First-principles data

r2SCAN with HSE06 band edges gives interstitial C in Dy2O3 (Ia-3) (remark: a lower state may be missing; the host's gap may be too narrow; 4f levels left out) a (2+/+) CTL above the VBM of 3.00 eV, a (2+/+) CTL below the CBM of 2.45 eV, a (-/2-) CTL above the VBM of 4.61 eV and a (-/2-) CTL below the CBM of 0.84 eV.

unimolecular rate theory on ωB97M-V//PBE0-D3(BJ) gives gaseous Al(iPr-amd)I2 (10 Pa in 100 Pa of N2, iPr-amd: N,N'-diisopropylacetamidinate) (remark: this method missed its lab check on main-group rates) a log10 of an upper bound on the total one-step unimolecular decomposition rate in s⁻¹ at 100 °C of -22.9, a log10 of an upper bound on the total one-step unimolecular decomposition rate in s⁻¹ at 200 °C of -14.2, a log10 of an upper bound on the total one-step unimolecular decomposition rate in s⁻¹ at 300 °C of -8.0, a log10 of an upper bound on the total one-step unimolecular decomposition rate in s⁻¹ at 400 °C of -3.7 and a T at which k_uni,max = 0.01 s⁻¹ (upper bound, all one-step unimolecular decomposition channels) of 450 °C.

r2SCAN-D4//PBE0-D3(BJ) predicts that the gas-phase reaction Ir(MeCp)(chd) → Ir(chd) + MeCp (chd: 1,3-cyclohexadiene) (remark: not checked against measurements) has a reaction enthalpy at 298 K of 489.1 kJ/mol.

LAK on r2SCAN geometries predicts that a metal with a share of the trapped electrons at an O vacancy (charge 0) in a-In–Ga–Zn–O with cation ratio In:Ga:Zn = 5:1:6 (remark: such values missed their lab check; a learned potential made the glass; some sites may ionize in a larger cell; some sites include a lasting rearrangement of the glass) has a site-averaged magnitude of the ⁷¹Ga NMR quadrupolar coupling C_Q (6 such Ga sites) of 15.3 MHz, a smallest magnitude of the ⁷¹Ga quadrupole coupling constant C_Q over 6 sites where the metal is Ga of 9.6 MHz, a maximum magnitude of C_Q(⁷¹Ga) over 6 such Ga sites of 23.1 MHz and a 1σ width of the distribution of ⁷¹Ga quadrupolar coupling magnitudes C_Q over 6 sites where that atom is gallium of 4.6 MHz.

r2SCAN gives N incorporated on the O sublattice next to interstitial H in IGZO (InGaZnO4) (P2/m, #10) (Ga and Zn ordered in rows, charge 0, Cs symmetry, atom: the defect's H, with 1 N as neighbours) a H···A distance (A = nearest acceptor faced by N–H, here O) of 2.05 angstrom, a N···O distance to the nearest acceptor that the N–H bond points toward of 2.83 angstrom and an angle at H between the donor N and the nearest acceptor (O) that the N-H group faces of 132 °.

r2SCAN+rVV10 gives the reaction MoCl5 → MoCl4* + Cl* at a full inhibitor layer of pyridine (bound by pyridine → C5H4N* + H*; 3.8 per nm²), less one molecule per cell, on clean TiSi2(001) with the C54 structure (1.57 nm² surface unit cell) (remark: the inhibitors move aside, over an unknown barrier; the slab has a lower form) a q_Bader of the reacting Mo atom at the transition state of 1.41 e and a q_Bader of the reacting Cl atom at the transition state of -0.63 e.

RPBE//rev-vdW-DF2 gives Mo(CH3C(CH2)(CH3)N)((CH3)3CN)(ads) → Mo((CH3)3CN)(ads) + CH3C(CH2)(CH3)N(ads) on Mo(321) (remark: this method puts whole depositions too far uphill) a ΔrE for separately adsorbed species of 0.30 eV.

r2SCAN gives Te incorporated on the O sublattice in monoclinic zirconia (O site surrounded by 4 Zr atoms averaging 2.21 Å away, m_tot(q = +5) = 1 μB, m_tot(q = +4) = 0 μB, q = +5 not in its ground-state configuration) (remark: it has rearranged away from the named sites; one charge is never the lowest (negative U); an unsure charge correction) a configuration-coordinate difference ΔQ between the q = +5 and q = +4 equilibrium geometries of 2.90 amu^½ Å and a largest shift in atomic position between the relaxed +5 and +4 charge states of 0.18 angstrom.

rev-vdW-DF2 predicts that substitutional Ni on the Se site in freestanding 2H-MoSe2 monolayer (remark: a lower bound, as the guest's own compounds aren't counted; not checked against measurements) has a formation energy of the neutral defect under Mo-rich conditions, with μ_Ni referenced to fcc Ni of 2.14 eV and a formation energy of the neutral defect under Se-rich conditions, with μ_Ni referenced to fcc Ni of 3.07 eV.

r2SCAN+rVV10 predicts that adsorbed GeCl4 on clean CoSi2(111) with a Si–Co–Si triple layer as the outermost layer (molecularly adsorbed at 0.91 per nm²) (remark: at best metastable, as a reacted form is lower in r2SCAN+rVV10) has an adsorbate net charge from Bader analysis of -0.05 e and an adsorbate-induced work-function shift, Δφ of -0.10 eV.

ωB97X-D3(BJ) gives the gas-phase protolysis Ir(EtCp)(cod) + CH3OH → Ir(CH3O)(cod) + EtCpH (EtCpH: 1-ethylcyclopentadiene, cod: 1,5-cyclooctadiene) a length of the newly formed Ir–O bond in the first product of 1.93 angstrom, a Mayer bond order of the first product's new iridium–oxygen bond of 0.77, a first product's Hirshfeld charge on iridium of 0.30 e, a d(H–C) of the new bond in the second product of 1.11 angstrom and a Mayer bond order between the newly bonded H and C atoms in the second product of 0.92.

r2SCAN-D4/SMD//B3LYP-D4 with no outer waters predicts that the aqueous conversion of [HfCl(OH)3(H2O)2] (distorted octahedral, singlet) to [HfCl(OH)3(H2O)3] (capped octahedral, singlet) (balanced by liquid water) (remark: not checked against measurements) has a ΔG°(25 °C) of 23.1 kJ/mol.

r2SCAN + Boltzmann transport with a constant mean free path gives NaPd3H2 (Cmmm, #65) (geometry optimized at the r²SCAN level, axis convention c < a < b) (remark: not checked against measurements) a transverse orbital magnetoresistance Δρ/ρ at Bλ = 100 T nm (averaged over three axes) of 0.65 %, a transverse orbital magnetoresistance Δρ/ρ at Bλ = 1000 T nm (averaged over three axes) of 24 %, an orbital Δρ∥/ρ0 averaged over three axes at Bℓ = 100 T·nm of 0.35 % and an orbital Δρ∥/ρ0 averaged over three axes at Bℓ = 1000 T·nm of 9.8 %.

ωB97M-V/SMD//B3LYP-D4 with no outer waters gives WO2(HPO4)(H2PO4)(OH)(H2O)²⁻ (aq) (distorted octahedral, singlet, ligand bound by 2 phosphoryl O, protonated at phosphoryl O ×3; ligand, in any protonation state: phosphate) a net atomic charge of tungsten from intrinsic atomic orbitals of 2.06 e, a total IAO charge on coordinated H2PO4 of -0.81 e, a total IAO charge on coordinated HPO4 of -1.42 e, an average net charge per oxo ligand from IAO population analysis of -0.73 e, an OH ligand charge (IAO) of -0.43 e and a total IAO partial charge of the H₂O ligand of 0.06 e.

r2SCAN+rVV10 predicts that O3 on the bare NiAl(110) surface (molecularly adsorbed at 1.08 per nm²) (remark: a lower site may have been missed; at best metastable, as a reacted form is lower in r2SCAN+rVV10) has a shortest bond from adsorbate O to surface Ni of 1.97 angstrom, a shortest bond from adsorbate O to surface Al of 1.87 angstrom and a largest adsorption-induced change in O-O bond length of 0.215 angstrom.

B2GP-PLYP-D3(BJ)//ωB97X-D3(BJ) predicts that gaseous GeO (name: germanium monoxide) (remark: not checked against measurements) has an adiabatic ionization potential of 11.00 eV, a vertical electron affinity of 0.07 eV, an EA (adiabatic) of 0.18 eV and a vertical photodetachment energy of the anion of 0.20 eV.

r2SCAN+rVV10 predicts that the CF/m-HfO2(-111) adsorption system, fluorinated surface with 18.3 fluorine atoms/nm² (coverage 0.76 per nm², reacted: CF2 (with F from the surface, on Hf)) (remark: not checked against measurements; the surface is metastable, as it has a lower form; other products may be lower) has an adsorption energy with surface reaction, referenced to the gas-phase molecule (exothermic negative) of -1.27 eV.

ωB97X-D3(BJ) predicts that the product complex of the gas-phase ligand exchange SiH2Cl2 + Al(N(CH3)2)3 → SiHCl2N(CH3)2 + AlH(N(CH3)2)2 (calculated as a singlet) has an Al–H separation for the bond created by the reaction of 1.59 angstrom and a bond order (Mayer) of the Al–H bond formed on going from reactants to products of 1.01.

RPBE//rev-vdW-DF2 predicts that the reaction RuH2(PF3)3* → RuH(PF3)3* + H* on Ru/Si-terminated CsCl-type RuSi(110) (remark: this method puts whole depositions too far uphill) has a ΔrE for separately adsorbed species of -0.09 eV.

r2SCAN ΔSCF on r2SCAN+rVV10 geometries gives a surface Ru atom (bonded to H and 9 Ru; level with the adsorbate-free surface's top heavy atom; one of 2 alike) beside reacted SiH(NMe2)3 (split into C6H18N3Si (on Ru) and H (on Ru)) on clean Ru(0001) (θ = 0.99 nm⁻²) (remark: its lab check passed, but had no case like this; other products may be lower) a Ru 3d5/2 binding energy (referenced to the Fermi level, calibrated to one measured line) of 279.60 eV, a Ru 3d5/2 relative binding energy (substrate line set to zero) of -0.39 eV, an initial-state contribution to the Ru 3d5/2 core-level shift relative to the substrate peak of -0.31 eV and a final-state term of ΔEB(Ru 3d5/2) relative to the substrate peak of -0.08 eV.

r2SCAN+rVV10 + harmonic transition-state theory gives an S vacancy near the interface of amorphous HfO2 on monolayer MoS2 (1.5 Å into the monolayer MoS2 from interface 1, total charge +1, reaction: H in the S vacancy → the vacancy + H on a nearby anion) (remark: one path at one site in one model; the products have a lower arrangement; only H's modes are counted; no tunnelling; not checked against measurements) a factor by which the reverse reaction is faster with hydrogen than with deuterium at 125 °C of 3.3 and a factor by which the reverse reaction is faster with hydrogen than with deuterium at 400 °C of 2.2.

rev-vdW-DF2 gives the reaction cyclo[CH(O)CHCHCHCHCH]* → C6H6* + O* on Rh(111) (remark: not checked against measurements) a ΔrE for separately adsorbed species of -1.00 eV.

r2SCAN gives an O atom (bonded to 2 In and 2 Ga; 3.11 Å from the defect) at an O vacancy (charge 0; the missing O was bonded to 2 In and 2 Ga; nearest metals Ga at 1.5 Å, Ga at 1.7 Å, In at 2.3 Å, In at 2.4 Å and Ga at 3.4 Å) in a-In–Ga–Zn–O with cation ratio In:Ga:Zn = 4:1:1 (remark: not checked against measurements; a learned potential made the glass; the structure isn't a minimum in HSE06; with the core hole its sign may differ) an initial-state contribution to the O 1s binding energy shift from the average over O atoms in the defect-free film of 0.49 eV and an initial-state ΔBE(O 1s) vs. the same atom without the defect of 0.08 eV.

harmonic transition-state theory on optB88-vdW//rev-vdW-DF2 gives CH2OH* → HCHO* + H* on the Si-terminated NbSi2(10-12) surface (remark: the same calculation in rev-vdW-DF2 missed its lab check on barriers; the surface itself rearranges) a common logarithm of the rate constant of the back reaction in s⁻¹ per site, at 300 °C and unit coverages of 0.3.

ωB97M-V/C-PCM//B3LYP-D4 predicts that the aqueous cleavage of the Si-O bond of Si(OSiH3)2F-OSiH3 (a cluster model of SiO2) by H2F3⁻ (3 further explicit waters, etchant at 1 mol/L, associative path) (remark: this method missed its lab check; the change with temperature is unreliable) has a log₁₀(k_TST/s⁻¹) per bond (80 °C, [etchant] = 1 M) of 2.3.

r2SCAN gives Sn-substituted In2O3 (Ia-3, 1.56% of In atoms replaced, dopant density 4.8×10²⁰ cm⁻³) (neutral dopants periodically arranged on sites of symmetry -3 with 6-fold oxygen coordination, undoped lattice constants from r2SCAN, SOC omitted) (remark: not checked against measurements; another form is close in energy, and other methods may prefer it) an Ω_cell × rms electron–dopant matrix element Mkk′ for k and k′ 0.54 Å⁻¹ apart at 0.99 eV from the band edge of 46 eV Å³.

r2SCAN + T-matrix and Boltzmann transport predicts that Cr incorporated on the Ge sublattice in zinc-blende Ge0.5Si0.5 (F-43m, #216) (BTE-RTA, 300 K, ordered host, q = 0, spin moment 2 μB per defect, n_def = 1 × 10²⁰ cm⁻³) (remark: this method missed its lab check; leaves out scattering by the defect's spin or reorientation; the real, disordered material conducts heat much less well) has a phonon frequency f_50 at 50% of the accumulated κph of 1.7 THz and a cutoff phonon mean free path for 50% accumulation of κ_lat of 620 nm.

RPBE predicts that NiAs-type PtBi (P63/mmc) (remark: not checked against measurements) has a SF, summed over both spins of 30.1 Å⁻², a Fermi velocity averaged over the Fermi surface of 9.75 ×10⁵ m/s and a g(EF), electronic density of states per atom at the Fermi level of 0.484 states/(eV atom).

r2SCAN+rVV10 gives isopropoxodimethylaluminium adsorbed on clean Cu(111) (0.88 nm² surface unit cell) a shortest adsorbate–surface O–Cu distance (O of the adsorbate, Cu of the surface) of 2.02 angstrom, a shortest adsorbate–surface Al–Cu distance (Al of the adsorbate, Cu of the surface) of 2.65 angstrom, a Δd_max(Al–O)/d0 upon adsorption of 6 % and a net Bader charge of the adsorbed molecule of 0.03 e.

HISS predicts that Al incorporated on the Si sublattice in 4H-silicon carbide (P63mc, #186) (at a hexagonal (h) Si lattice site, total spin moment 1 μB in the 0 charge state and 0 μB in the -1 charge state) (remark: such values missed their lab check) has a free-to-bound emission linewidth at 0 K (electron capture in charge state 0) of 0.51 eV.

r2SCAN with semicore states predicts that an O atom (bonded to 3 In at 2.08 to 2.18 Å) in amorphous InGaO_x (In/Ga = 1/1) (defect-free, melt-quenched sample 1) (remark: such values missed their lab check; a learned potential made the glass) has a nuclear quadrupole coupling constant C_Q of ¹⁷O of 4.42 MHz.

scalar-relativistic r2SCAN predicts that the isolated neutral O–Rh diatomic system (stationary Rh atom bombarded by O at the stated lab energy, classical treatment, repulsive wall only, lowest state found) (remark: not checked against measurements) has a nuclear stopping cross section at 116 eV of 67.7 eV Å², a nuclear stopping cross section at 347 eV of 126 eV Å², a nuclear stopping cross section at 1155 eV of 220 eV Å² and a nuclear stopping cross section at 3466 eV of 301 eV Å².